First-principles data

- Ni5Si3 (space group P63/mcm), neutral Si vacancy, 32-atom cell: r2SCAN+rVV10 (remark: doubtful: the average over energy may be far from the value at the Fermi level itself, and can even change the other way) D(E) averaged from about 0.4 eV below to about 0.4 eV above E_F 0.380 states/eV per atom